compound	symmetry	theory	remark	result
C16H12N4S2	P-1	r2SCAN+rVV10 shifted to the HSE06 gap	-	computed onset above band gap 0.14 eV; onset of direct absorption at 10 per μm 3.31 eV; direct absorption at 589 nm 0.00 per μm; efficiency of an ideal solar cell 0.5 μm thick by direct absorption 6.1 %
Zr$_2$Mn intermetallic	C2/m	DFT (r2SCAN)	-	largest spin moment within a sphere 3.63 μB
yttrium gallium germanide (YGa$_2$Ge)	P4/mmm	DFT (r2SCAN)	-	reflectance (450 nm) 70 %; reflectance (550 nm) 69 %; reflectance (633 nm) 68 %; reflectance (650 nm) 69 %
L12 CrPt$_3$	Pm-3m	DFT (r2SCAN)	metallic, and in good metals electrons carry most of the heat	electronic thermal conductivity by Wiedemann Franz at 300 K (PBEsol) 25 W/(m K); bulk over shear modulus 2.63; longitudinal sound speed 4.47 km/s; transverse sound speed 2.25 km/s; mean sound speed 2.52 km/s; Debye temperature 305 K; minimum lattice thermal conductivity 0.83 W/(m K)
cesium cerium telluride (CsCe$_2$Te$_6$)	Amm2	r2SCAN+rVV10	-	mean Bader charge (Cs) 0.78 e; mean Bader charge (Ce) 1.66 e; mean Bader charge (Te) -0.68 e
yttrium zirconium fluoride (YZrF$_7$)	P2$_1$	DFT (r2SCAN)	-	shear modulus 31.5 GPa; Young's modulus 78.6 GPa; Poisson ratio 0.25; density 3.73 g/cm³; hydrostatic bulk modulus 49.3 GPa; universal anisotropy index 3.2
aluminum zirconium bromide (AlZrBr$_7$)	Pc	r2SCAN+rVV10 shifted to the HSE06 gap	-	refractive index at 589 nm (at 29° from c) 1.88; refractive index at 589 nm (at 29° from a) 1.93; refractive index at 589 nm (along b) 1.94
thallium mercury uranium iodide (Tl$_2$HgUI$_6$)	P1	r2SCAN+U	-	magnetic moment 0.20 μB per atom